β-Sn in I41/amd (+4.5% shear strain between [110] and [001]) was studied in GFN1-xTB (tight binding), where its elastic strain energy equals -1.265 meV atom⁻¹ and its τ_shear equals -0.529 GPa. Ni3In4Sn in P4mm (+1.5% uniaxial strain along [110]) was studied in SevenNet-0 (machine-learned potential), where its elastic strain energy equals 0.606 meV atom⁻¹ and its stress along the uniaxial loading direction (positive for tension) equals 0.697 GPa. Within r2SCAN, rocksalt InP (+2.4% uniaxial strain along [110]) (remark: doubtful) is found to have an elastic strain energy of 4.365 meV atom⁻¹. Al8PAs3Sb4 in C2 (-1.5% uniaxial strain along [010]) was studied in MACE-MPA-0 (machine-learned potential), where its elastic strain energy equals 0.946 meV atom⁻¹ and its stress along the uniaxial loading direction (positive for tension) equals -0.766 GPa. InLu3C in Pm-3m (+1.6% biaxial strain in the (110) plane, other dimensions held) was studied in r2SCAN (remark: doubtful), where its elastic strain energy equals 7.240 meV atom⁻¹. Within PET-OMat-S+D3(BJ) (machine-learned potential), PbLa2I2 in R-3m (-1% biaxial strain in the (001) plane) is found to have an elastic strain energy of 0.775 meV atom⁻¹ and a mean in-plane normal stress in the tension-positive convention of -0.321 GPa. Within SOGGA, Sn3Pb3Cd2S8 in Pmm2 (+0.5% uniaxial strain along [100]) is found to have an elastic strain energy of 0.100 meV atom⁻¹ and a stress along the uniaxial loading direction (positive for tension) of 0.313 GPa. SnPb4S4Te in I4mm (+0.5% uniaxial strain along [100]) was studied in PET-OMAD-S (machine-learned potential), where its elastic strain energy equals 0.087 meV atom⁻¹ and its stress along the uniaxial loading direction (positive for tension) equals 0.201 GPa. Within Stillinger-Weber (force field), HgCd5S3Te3 in Cm (+1.6% biaxial strain in the (001) plane, other dimensions held) is found to have an elastic strain energy of 5.102 meV atom⁻¹ and a mean in-plane normal stress in the tension-positive convention of 1.720 GPa. stannite HgCu2GeS4 in I-42m (-3% biaxial strain in the (110) plane, other dimensions held) was studied in PBEsol, where its elastic strain energy equals 21.47 meV atom⁻¹ and its mean in-plane normal stress in the tension-positive convention equals -6.290 GPa. Within r²SCAN+D3(BJ), HfS2Br2 in C2/m (+3% biaxial strain in the (001) plane) (remark: doubtful: two programs disagree under rev-vdW-DF2) is found to have an elastic strain energy of 12.96 meV atom⁻¹. Within SevenNet-l3i5 (machine-learned potential), RuCuCe2Si2 in P-4m2 (+1.5% biaxial strain in the (001) plane, other dimensions held) is found to have an elastic strain energy of 5.993 meV atom⁻¹ and a mean in-plane normal stress in the tension-positive convention of 3.201 GPa. Nb6Cr5Ni in Immm (-2.4% uniaxial strain along [001]) was studied in MACE-MPA-0 (machine-learned potential), where its elastic strain energy equals 3.170 meV atom⁻¹ and its stress along the uniaxial loading direction (positive for tension) equals -2.854 GPa. Within r2SCAN, Ir7RhNi2 in P3m1 (+3% uniaxial strain along [0001]) (remark: doubtful) is found to have an elastic strain energy of 14.20 meV atom⁻¹. Mg2AsP7 in P1 (-3% uniaxial strain along [001], other dimensions held) was studied in r2SCAN, where its elastic strain energy equals 8.323 meV atom⁻¹ and its stress along the uniaxial loading direction (positive for tension) equals -4.458 GPa. Within MACE-MPA-0+D3(BJ) (machine-learned potential), YBrClI in P-1 (-0.5% uniaxial strain along [010]) is found to have an elastic strain energy of 0.122 meV atom⁻¹ and a stress along the uniaxial loading direction (positive for tension) of -0.250 GPa. Within MACE-MPA-0 (machine-learned potential), KNaTa2O6 in Amm2 (+1.5% biaxial strain in the (001) plane) is found to have an elastic strain energy of 6.148 meV atom⁻¹ and a mean in-plane normal stress in the tension-positive convention of 5.010 GPa. antiperovskite Ca3SnO in Pm-3m (+1.5% uniaxial strain along [111]) was studied in LDA, where its elastic strain energy equals 1.833 meV atom⁻¹ and its stress along the uniaxial loading direction (positive for tension) equals 1.970 GPa. Within SevenNet-l3i5 (machine-learned potential), MoV11 in Immm (-0.75% uniaxial strain along [010]) is found to have an elastic strain energy of 0.392 meV atom⁻¹ and a stress along the uniaxial loading direction (positive for tension) of -1.237 GPa. KNbO3 in Pm-3m (+0.5% uniaxial strain along [001]) was studied in MACE-MPA-0 (machine-learned potential), where its elastic strain energy equals 0.322 meV atom⁻¹ and its stress along the uniaxial loading direction (positive for tension) equals 1.520 GPa. Within r2SCAN, InScY6N8 in C2/m (+1% biaxial strain in the (001) plane) is found to have an elastic strain energy of 3.084 meV atom⁻¹ and a mean in-plane normal stress in the tension-positive convention of 3.692 GPa. SrMoO3 in Imma (-0.75% uniaxial strain along [001]) was studied in r2SCAN, where its elastic strain energy equals 0.472 meV atom⁻¹ and its stress along the uniaxial loading direction (positive for tension) equals -1.583 GPa. Al2Ru in I4/mmm (-2% uniaxial strain along [110]) was studied in PET-OMAD-S+D3(BJ) (machine-learned potential), where its elastic strain energy equals 4.733 meV atom⁻¹ and its stress along the uniaxial loading direction (positive for tension) equals -5.889 GPa. chalcopyrite GaAgSe2 (+3.38% shear strain between [001] and [110]) was studied in PET-OMat-S+D3(BJ) (machine-learned potential), where its elastic strain energy equals 1.667 meV atom⁻¹ and its τ_shear equals 0.614 GPa.